triclinic Ca3Ni2Ga3 intermetallic [P-1, No. 2], neutral Ga-on-Ni antisite, 32-atom cell | LDA | density of states N(E) averaged over approximately EF ± 0.4 eV 0.536 states/eV per atom
hexagonal La7Rh3 intermetallic [P6_3mc, No. 186], Ni dopant on a Rh site, 1 in 12 | PBEsol (remark: doubtful: the moment doesn't fit the electron count, so bands are partly filled on this k-mesh) | total spin moment ms of the cell 0.552 Bohr magnetons | largest atomic spin magnetic moment 0.014 Bohr magnetons
triclinic bismuth monobromide (BiBr) [P-1, No. 2], Ge dopant on a Bi site (site 3 of 4), 1 in 16 | r2SCAN | total spin moment ms of the cell 1 Bohr magnetons | largest atomic spin magnetic moment 0.314 Bohr magnetons
rhombohedral Pb4S2SeTe [R-3m, No. 166] | HSE06 | E_form -0.54 eV per atom
monoclinic GaIn2P2As (0 1 0) surface [Cm, No. 8], 8.2 Å film | r2SCAN | computed bandgap energy 1.53 eV
orthorhombic RbLiAg2Br4 (rubidium lithium silver bromide) [I222, No. 23], neutral Br monovacancy, 32-atom cell | MS0 | computed largest energy gap near the Fermi level 1.375 eV | computed energy gap between occupied and unoccupied states 0.000 eV
ThTlTe2Br [P21/m], (110) surface, 8.0 Å film | r2SCAN+SOC | surface energy per unit area 0.37 J m⁻²
cubic Ta3Ru intermetallic [Pm-3n, No. 223], Mn dopant on a Ru site, 1 in 8 | HSE06 | density of states N(E) averaged over approximately EF ± 0.4 eV 0.495 states/eV per atom
SrIrZn2 [R-3m] | LDA | density of states N(E) averaged over approximately EF ± 0.2 eV 0.562 states/eV per atom | mean Fermi velocity ⟨vF⟩ 4.308 10⁵ m/s
monoclinic Hf3Zr4TiN8 (hafnium zirconium titanium nitride) [Cm, No. 8], neutral Hf-on-Zr antisite (site 1 of 4), 48-atom cell | PBEsol | density of states N(E) averaged over approximately EF ± 0.4 eV 0.331 states/eV per atom
tetragonal Ba2Rh intermetallic [P4_2/mnm, No. 136], (0 0 1) face, 11.4 Å film | r2SCAN | work function 2.24 eV
orthorhombic HgCdLi2Cs2Se4 [C222, No. 21] | PBEsol | effective mass of electrons 0.17 m0
trigonal W3TaSSe7 [P3m1, No. 156], neutral Ta-on-W antisite (site 1 of 3), 36-atom cell, from the pure elements | vdW-DF3-opt1 (remark: doubtful: it includes the strain energy of another functional's geometry) | defect formation enthalpy ΔHf -0.68 eV
hexagonal SrTiSn3 intermetallic [P6_3/mmc, No. 194], (11-20) face, 10.4 Å film | r2SCAN | surface energy per unit area 0.97 J m⁻²
LaCo4B4 [P42/n], (001) surface, 5.6 Å film | r2SCAN | surface energy per unit area 2.61 J m⁻²
TiMoN [P4/nmm], (100) surface, 6.1 Å film | r2SCAN | mean distance to the closest neighbouring atom 2.015 angstrom | film thickness t from the outermost nuclear positions 4.489 angstrom | minimum interatomic distance 1.923 angstrom
rock-salt indium phosphide [Fm-3m, No. 225], Y dopant on an In site, 1 in 16 | GAM | density of states N(E) averaged over approximately EF ± 0.4 eV 0.499 states/eV per atom
rhombohedral In8GaSn6 intermetallic [R-3, No. 148], (0001) face, 12.7 Å film | PET-OMAD-S (machine-learned potential) | surface energy per unit area 0.40 J m⁻²
orthorhombic CdHg3ZnSe5 (cadmium mercury zinc selenide) [Imm2, No. 44], As dopant on a Se site (site 4 of 5), 1 in 15 | WC (remark: doubtful: it includes the strain energy of another functional's geometry) | substitution energy E_sub 1.71 eV
trigonal HfSi2C3 [P3m1, No. 156], Ta dopant on a Si site (site 3 of 4), 1 in 16 | r2SCAN+rVV10 | substitution energy E_sub 1.46 eV
Rh5Pt [P-62m] | r2SCAN | density of states N(E) averaged over approximately EF ± 0.4 eV 1.698 states/eV per atom
K3MoO3F3 [R3], Cl substituting for O, 1 in 12 | PBEsol | total spin moment ms of the cell 1 Bohr magnetons
hexagonal LiAuC2 (lithium gold carbide) [P-6m2, No. 187], (11-20) face, 16.9 Å film | TASK | ionisation energy 6.03 eV
monoclinic IrBiP (iridium bismuth phosphide) [P2_1/c, No. 14] | r2SCAN | E_form -0.44 eV per atom